First-principles data

[PBEsol] ScSbFe₂O₆ (R3) (remark: not the ground state): minimum optical phonon frequency ω_min at the Γ point (imaginary modes negative) = 126.2 1/cm
[MS0] Sr₃CaRh₄Sn₄ (I4mm) (remark: doubtful: it includes the strain energy of another functional's geometry): ΔE_f = -0.67 eV/atom
[LDA] TiAl (P6₃/mmc): atomic volume = 15.8 Å^3/atom
[DD-RSH-CAM] AgGaS₂ (R3m): calculated energy gap = 1.95 eV; vs experiment: AgGaS2 (I-42d): band gap = 2.76 eV (298 K)
[LDA] HfNbInAl (P4mm): N(E) within ~0.2 eV of E_F = 0.484 states/eV per atom, mean carrier speed at the Fermi energy = 4.086 10⁵ m/s
[r²SCAN+D3(BJ)-ATM] BaMgNa₂V₂O₈ (P3̄): minimum optical phonon frequency ω_min at the Γ point (imaginary modes negative) = 69.92 1/cm, one-third of the trace of the high-frequency dielectric tensor = 3.282, polarization-averaged long-wavelength refractive index = 1.812, optical anisotropy Δn (n_e − n_o) = -0.027
[HSE06] Zr₃Ir₆Fe₂Co (C2/m) (remark: doubtful: the cell isn't fully relaxed): atomic volume = 15.4 Å^3/atom
[PBEsol] B2 YZn (Pm3̄m), at p = 1 GPa (remark: without LO-TO splitting): top zone-centre optical mode = 150 1/cm
[HSE06] In₂NP (P3m1), (0001)-plane biaxial strain: -1.5%: atomic volume = 19.8 Å^3/atom
[r²SCAN+D3(BJ)-ATM] Ba₃BrCl₅ (Amm2) (remark: doubtful): hole eff. mass (directional harmonic avg.) = 2.592 m_0
[r²SCAN+SOC] InGa₂AlN₂As₂ (Pm), at p = 6 GPa: N(E) within ~0.2 eV of E_F = 0.115 states/eV per atom
[HSE06] Mg₂Sc₂Ni (I4/mmm), (001)-plane biaxial strain: -2%: calculated energy gap = 0.00 eV